Simulation summary

| crystal | symmetry | case | method | result |
|---|---|---|---|---|
| LaYTa2O8 | P2 | +0.5% strain applied along the [010] axis | DFT-PBE | first-shell La bond distance (max.) 2.697 angstrom |
| LaGaO3 | Imma | +0.75% uniaxial strain along [001] | DFT-PBE | first-shell La bond distance (max.) 2.515 angstrom; average lateral strain -0.230 % |
| NaLaZr2O6 | Imm2 | - | DFT-PBE | first-shell La bond distance (max.) 2.468 angstrom |
| La2LuAl3O9 | Cmmm | pressure: 7.5 GPa | DFT-PBE | first-shell La bond distance (max.) 2.748 angstrom; volume change -3.478 % |
| LiLaIn6 | P4/mmm | - | DFT-PBEsol | first-shell La bond distance (max.) 3.348 angstrom |
| LaBrCl2 | Pm | -3% strain applied along the [100] axis | DFT-PBEsol | first-shell La bond distance (max.) 3.093 angstrom; average lateral strain 0.804 % |
| LaLuO3 | C2/m | +1% strain applied along the [100] axis | DFT-r2SCAN | first-shell La bond distance (max.) 2.630 angstrom; average lateral strain -0.322 % |